DFT (r2SCAN) predicts that an In atom (bonded to 6 O at 2.04 to 2.43 Å) in low-density amorphous structure of InGaZnO4 at 5.24 grams per cubic centimetre (defect-free, melt-quenched sample 7) (remark: such values missed their lab check, which had only other elements; a learned potential made the glass; the sign means little, as η is near 1) has a ¹¹⁵In nuclear quadrupole coupling constant (C_Q) of 194 MHz and an EFG asymmetry parameter η of 0.98.